* GdCuGe24Si32P5H [P1]: HSE computed band gap 0.66 eV
* CsCuSc2Se4 [Cmcm]: r2SCAN+rVV10 computed band gap 0.92 eV
* BiInO3 (bismuth indate) [I4/m]: HSE computed band gap 3.60 eV
* NaPb6GdTh8Cl48 [P-3]: HSE computed band gap 4.90 eV
* ZnSn3O7 [P2/m]: HSE computed band gap 2.56 eV
* Ti8CdB14Sb [P3m1]: r²SCAN computed band gap 0.00 eV
* La2MgZrO6 [P21/c]: HSE computed band gap 5.98 eV
* VO2F [Cc]: HSE computed band gap 3.47 eV
* K2Mg(O2)2 [I-42d]: r²SCAN computed band gap 2.82 eV
* Cs2Cu2TiGeO6 [P21/m]: HSE computed band gap 3.52 eV
* In4TiRu(BO3)6 [P-1]: r²SCAN computed band gap 0.16 eV
* VF5 (vanadium pentafluoride) [I4]: r2SCAN+rVV10 computed band gap 3.69 eV